gaseous Cr(C2H4)(CO)4, name: tetracarbonyl(ethylene)chromium; r2SCAN-D4//ωB97X-D3(BJ) (remark: not checked against measurements); EA (vertical): 1.42 eV; adiabatic electron affinity: 1.83 eV; vertical electron detachment energy of the anion: 2.43 eV
corundum (aluminum oxide), substitutional Re on the Al site, spin magnetic moments of 2 and 1 μB in charge states 0 and -1, respectively; DD-r2SCAN (remark: such values missed their lab check); vertical emission energy for recombination of a conduction band electron with the defect in charge state 0: 1.84 eV; vertical absorption energy for exciting an electron from the defect at charge -1 to the conduction band: 4.22 eV; classical (Franck-Condon) emission energy for radiative hole capture at charge -1: 5.93 eV; vertical hole photoionization energy of the defect in charge state 0: 8.31 eV
bare ZnS(110) (zinc-blende phase), etch step CH2F2(g) → CH2F (on 1 S) + F (on 1 Zn) (CH2F2 breaking its C-F bond), 1.22 nm² surface cell; transition-state theory on rev-vdW-DF2//r2SCAN+rVV10 (remark: not checked against measurements); log10 of the reaction rate per free site (s⁻¹) from the gas at 1 Torr and 25 °C: -14.7; log10 of the reaction rate per free site (s⁻¹) from the gas at 1 Torr and 250 °C: -7.6; log10 of the reaction rate per free site (s⁻¹) from the gas at 1 Torr and 600 °C: -3.7; common logarithm of the elementary-step rate constant in s⁻¹ at 25 °C, referenced to the adsorbed state: -8.5; common logarithm of the elementary-step rate constant in s⁻¹ at 250 °C, referenced to the adsorbed state: 0.3; common logarithm of the elementary-step rate constant in s⁻¹ at 600 °C, referenced to the adsorbed state: 4.9
hydroxylated rutile SnO2(110), with 4.7 terminal OH and 4.7 bridging OH per nm², ordered monolayer of the aminosilane C8H21NSi (O-H* + R-SiMe2(NMe2) → O-SiMe2R* + HNMe2, R = butyl), surface density 3.11 molecules per nm², 2 in each cell; rev-vdW-DF2 (remark: this kind of calculation missed its lab check; sensitive to the slab's thickness; such tilts were far too large); avg. tail tilt vs. surface normal: 21 deg